## silicon vacancy close to the Si(110)/SiO2 interface, Si side of interface 1, 2.9 Å in, site bound to 4 Si
DFT-HSE06 results
remark: one site in one model; shallow levels aren't counted; a nearby site is lower; a lower state of another sort isn't counted
thermodynamically stable charge state with the Fermi level at the Si valence band maximum: 0.00 e
stable charge state with the Fermi level at the conduction band minimum of Si: -2 e